{"compound": "rock-salt NaF", "space_group": "Fm-3m", "observed": "band gap 11.5 eV (approximate)", "method": "r2SCAN meta-GGA", "calculated band gap [eV]": 6.96}
{"compound": "Ga3PAs2", "space_group": "Cc", "method": "r2SCAN meta-GGA", "calculated band gap [eV]": 1.39}
{"compound": "BiBO3", "space_group": "Pnma", "system": "at 3 gigapascals", "method": "HSEsol", "calculated band gap [eV]": 4.05}
{"compound": "ordered Ge0.5Si0.5O2", "space_group": "Cc", "system": "same cell size and shape as SnSiO4", "method": "B3LYP", "calculated band gap [eV]": 6.40}